Computed values

* hydrogen-free silicon oxycarbide glass with 9 atomic percent carbon (simulated as Si42C10O64), reaction Si-O + HF → Si-F + H-O of one molecule with one Si-O bond, at one 1.68 Å bond picked for a low product, with the attacked Si bonded to 3 O and 1 C, and the leaving O to 2 Si at an angle of 125° to the bond, with the molecule beside it, before it reacts: r2SCAN+rVV10 (remark: the glass is a bond-switching model) r(Si_attacked–O_leaving) 1.71 angstrom, distance of the molecule's fluorine atom from the attacked silicon atom 3.29 angstrom, distance between the attacking molecule's fluorine and the transferring hydrogen 0.95 angstrom, distance between the leaving O and the transferred H 1.82 angstrom
* OSG (SiCOH) with one methyl group per Si atom (modeled as Si22C22O33H66), reaction Si-O + HCl → Si-Cl + H-O of one molecule with one Si-O bond, at one 1.61 Å bond picked as typical, with the attacked Si bonded to 3 O and 1 C, and the leaving O to 2 Si at an angle of 149° to the bond, in the product: r2SCAN+rVV10 (remark: the glass is a bond-switching model) r(Si_attacked–O_leaving) 3.37 angstrom, distance of the molecule's chlorine atom from the attacked silicon atom 2.05 angstrom, distance between the attacking molecule's chlorine and the transferring hydrogen 3.20 angstrom, distance between the leaving O and the transferred H 0.97 angstrom